Formula; Symmetry; Case; Theory; Remark; Result; experimental value
MnTe2 (manganese ditelluride); Pnnm; -; PBEsol+DMFT; -; "maximum long-time d-shell magnetic moment in the paramagnetic phase 1.303 μ_B; highest instantaneous on-site magnetic moment of the d electrons 2.204 μ_B; quasiparticle mass enhancement 3.248"; -
Mn2S3; R-3c; -1% biaxial strain in the (0001) plane; r2SCAN; -; "density of states N(E) averaged over approximately E_F ± 0.2 eV 0.445 states/eV per atom; maximum site-projected spin moment 2.864 μ_B"; -
Mn2N (dimanganese nitride); P-31m; spins up-up-down; r2SCAN; -; net magnetic moment μ 0.68 μ_B/atom; -
In2Ga3As2Sb3; Imm2; -; SevenNet-0 (machine-learned potential); -; bulk modulus 41 GPa; -
La2TiZnAs2O2; P-4m2; +0.75% uniaxial strain along [100]; PBEsol+DMFT; -; "maximum long-time d-shell magnetic moment in the paramagnetic phase 0.477 μ_B; highest instantaneous on-site magnetic moment of the d electrons 1.696 μ_B; quasiparticle mass enhancement 1.346"; -
Ga2NSb; P3m1; -; PBEsol; -; "theoretical density 6.332 g/cm³; avg. NN distance r_NN 2.222 Å; length of lattice vector a 3.163 Å; lattice parameter c 33.33 Å; average of the 4 shortest interatomic distances from the N site 1.952 Å"; -
Mg2Sc6N; Fm-3m; -; WC; -; calculated VBM–CBM gap 0.00 eV; -
Ba2CaNbSe6; C2/m; -; vdW-DF; doubtful: it includes the strain energy of another functional's geometry; formation energy -1.56 eV per atom; -
CrFe2Ru; I-4m2; -; r2SCAN; doubtful: it includes the strain energy of another functional's geometry; formation energy 0.26 eV per atom; -
Gd2Zr2O7 (gadolinium zirconate); C2/m; -; PBEsol; -; mean atomic volume 16.5 Å³/atom; -
WMoS3Se; -; atomically thin sheet, +1% uniaxial strain in its plane, at right angles to a shortest lattice vector; Stillinger-Weber (force field); -; lowest optical-branch frequency at the BZ center (negative for an imaginary mode) 129.7 cm^-1; -
Pt2Cu4Al; C2/m; -; LDA; doubtful: it includes the strain energy of another functional's geometry; formation energy -0.30 eV per atom; -
Fe4CoNi2; Fmm2; +3% biaxial strain in the (001) plane, other dimensions held; r2SCAN; -; net magnetic moment μ 2.05 μ_B/atom; -
TlI-type tin monosulfide; -; +0.8% uniaxial strain along [010]; SCAN; -; median optical excitation energy 2.804 eV; -
BaSi7P10; P1; -; LMBJ; -; calculated VBM–CBM gap 1.19 eV; -
Ca4P2BrI; R-3m; -; r2SCAN+rVV10; -; electron effective mass m* 0.45 m0; -
Nb3Fe; P4/mmm; -; PBEsol; -; net magnetic moment μ 0.09 μ_B/atom; -
Al3Ga3N5As; P3m1; -; SevenNet-0 (machine-learned potential); -; "isotropic shear modulus μ (Hill approximation) 20.81 GPa; Hill-averaged Young's modulus 57.33 GPa; elastic constant C11 232.2 GPa; elastic constant C12 98.26 GPa; elastic constant C13 28.80 GPa; elastic constant C33 71.67 GPa"; -
Na3SF; Pm-3m; -; LDA; -; calculated VBM–CBM gap 2.55 eV; -
ZnLa2MnO6; R-3; -; PBEsol+DMFT; -; "maximum long-time d-shell magnetic moment in the paramagnetic phase 2.948 μ_B; highest instantaneous on-site magnetic moment of the d electrons 3.154 μ_B"; -
Ruddlesden-Popper Ba2ZrO4; -; -; LDA; -; hole eff. mass (directional harmonic avg.) 1.440 m0; -
chalcopyrite cadmium silicon arsenide; -; at 1 GPa; PBEsol0; -; calculated VBM–CBM gap 2.10 eV; CdSiAs2 (chalcopyrite, I-42d) at ambient pressure: band gap = 1.6 eV (298 K)
Mn3Ga2VO8; C2/m; -; r2SCAN; -; net magnetic moment μ 0.26 μ_B/atom; -
CsRbZnFeH6; P3m1; -; rSCAN; doubtful; hole eff. mass (directional harmonic avg.) 8.163 m0; -